Cu3S3SeTa in No. 160
functional: LDA
remark: doubtful: it includes the strain energy of another functional's geometry
energy of mixing from Cu3TaS4 and Cu3TaSe4 in the P-43m structure: -3.408 meV/atom